| Formula | Symmetry | Case | Method | Remark | Result |
|---|---|---|---|---|---|
| (100) tetragonal In1 Rh2 Zr2 surface | P4/mbm, No. 127 | film thickness 3.7 Å | DFT-HSE06 | doubtful: it includes the strain energy of another functional's geometry | surface energy 1.83 J/m² |
| rhombohedral Ca1 P1 S3 | R-3, No. 148 | two-dimensional crystal, layer count 2 | rVV10 | - | VBM depth below vacuum 6.91 eV |
| (001) monoclinic ordered K0.5Na0.5RuO3 surface | C2/c, No. 15 | film thickness 6.8 Å | DFT-PBEsol | not the ground state | net magnetization 0.10 μB per atom |
| tetragonal Ba2 Mg1 Sr1 | P4mm, No. 99 | - | DFT (LDA) | - | electronic density of states near the Fermi level (within about 0.2 eV) 0.994 states/eV per atom; mean Fermi speed 3.150 10⁵ m/s |